Calculated properties

Task: estimate the one-shot HSE06 on r2SCAN+rVV10 orbitals and geometries result for a free-standing (101) film of 8 cation layers cut from polar orthorhombic (Pca21) ZrO2 (polar axis c, with 1 × (F⁻ added on the positive face and H⁺ added on the negative face) per 37 Å² cell) (remark: this method missed its lab check; sensitive to the arrangement of H; the k-mesh can miss a band edge).
Answer: ionisation energy from the bulk band edge (polarisation's positive face) 7.60 eV and ionisation energy from the bulk band edge (polarisation's negative face) 6.94 eV

Task: estimate the HSE06 on r2SCAN geometries result for an O atom (bonded to 4 In; 2.78 Å from the defect) at an O vacancy (charge 0; the missing O was bonded to 4 In; nearest metals In at 1.9 Å, In at 2.2 Å, In at 2.6 Å, In at 2.7 Å and Zn at 3.2 Å) in amorphous mixed oxide of indium, gallium and zinc in the atomic proportions 2:1:1 (remark: such values missed their lab check; a learned potential made the glass).
Answer: ¹⁷O QCC (C_Q) -2.02 MHz

Q: What does r2SCAN-D4//ωB97X-D3(BJ) give for the gas-phase dissociative electron attachment e⁻ + WO2Me → W(O)Me + O⁻ (remark: not checked against measurements)?
A: The 0 K thermochemical limit for the reaction is 6.18 eV.

Task: estimate the transition-state theory on optB88-vdW//r2SCAN+rVV10 result for the reaction GaMe3 → C3H8Ga* + H* (by C-H scission; GaMe3 = trimethylgallium) at a full inhibitor layer of (dimethylamino)trimethylsilane (bound by SiMe3(NMe2) → SiC5H14N* + ½ H2; 2.0 per nm²) on clean Mo(110) surface (surface cell area 1.54 nm², p = 10 Pa) (remark: not checked against measurements; from a constrained structure, not a true saddle; other bonds change too; the inhibitors move aside, over an unknown barrier; the top may be a constrained point on the way into the layer; with estimated vibrations).
Answer: lg(r_net / s⁻¹) per site, competing pathways excluded, T = 150 °C -5.5, lg(r_net / s⁻¹) per site, competing pathways excluded, T = 250 °C -4.4 and lg(r_net / s⁻¹) per site, competing pathways excluded, T = 350 °C -3.7

Task: estimate the transition-state theory on HSE06-D3(BJ)//r2SCAN+rVV10 result for the etch step (*Si)2(*SiH)Si(OH) + HF(g) + H2O(g) → (*Si)2(*SiH)SiF + H2O(g) + H2O(g) (HF replacing OH, with H2O as the proton's relay) on (2×1)-reconstructed Si(100) with OH/H-capped dimers (one of each per dimer), every OH on the same side of the row (simulation cell with a 1.18 nm² cross-section parallel to the surface) (remark: r2SCAN+rVV10 missed its lab check on barriers; a higher saddle may lie on the way; the products lie above the transition state).
Answer: log10 of the first-order rate constant in s⁻¹ for reaction of the adsorbed reactant at 25 °C -2.3, log10 of the first-order rate constant in s⁻¹ for reaction of the adsorbed reactant at 250 °C 3.6 and log10 of the first-order rate constant in s⁻¹ for reaction of the adsorbed reactant at 600 °C 6.6

Task: estimate the ωB97M-V//r2SCAN+rVV10 result for the reaction Mo(cht)(CO)3 → Mo(cht)(CO)2* + CO (Mo(cht)(CO)3 = tricarbonyl(cycloheptatriene)molybdenum) at a full inhibitor layer of trimethoxy(propyl)silane (bound by Si(nPr)(OMe)3 + H* → SiC5H13O2* + CH4O; 2.8 per nm²), less one molecule per cell, on amorphous SiO2 surface bearing 4.1 OH groups per nm² (cell footprint 1.45 nm²) (remark: not checked against measurements; one patch of a glass that a learned potential made; the slab has a lower form).
Answer: reaction energy to the adsorbed products, relative to the separated reactants 0.03 eV and reaction energy between isolated reactants and isolated products 0.36 eV

Q: What does DFT-r2SCAN give for an O atom (bonded to 3 In and 1 Zn; 2.91 Å from the defect) at interstitial H (charge -1; as a hydroxyl; nearest metals Zn at 2.4 Å, Ga at 2.5 Å, In at 2.7 Å, In at 2.7 Å and In at 2.7 Å) in amorphous In-Ga-Zn oxide (In:Ga:Zn = 2:1:3) (remark: not checked against measurements; a learned potential made the glass; metals trap two of the electrons, and in HSE06 such forms are almost never as stable as charge +1; includes a lasting rearrangement of the glass; without the cell's charged background, about 0.2 eV higher per unit of positive charge; with the core hole its sign may differ)?
A: The O 1s XPS binding energy shift (initial-state approximation) referenced to the mean of all O sites in the defect-free film is -0.07 eV and the O 1s binding energy shift in the initial-state approximation, relative to the same atom without the defect is 0.04 eV.

Task: estimate the PBEsol ΔSCF on r2SCAN+rVV10 geometries result for a surface Ni atom (bonded to H, 6 Al and 3 Ni, and to As of the adsorbate; level with the adsorbate-free surface's top heavy atom; one of 2 alike) beside reacted AsH3 (split into AsH (on Al and Ni) and 2 × H (on Ni)) on bare NiAl (110) substrate (adsorption density 1.08 nm⁻²) (remark: its lab check passed, but had no case like this; other products may be lower).
Answer: Ni 2p3/2 BE (vs. EF, one-point calibration to experiment) 852.88 eV and Ni 2p3/2 chemical shift referenced to the substrate's own Ni 2p3/2 line 0.01 eV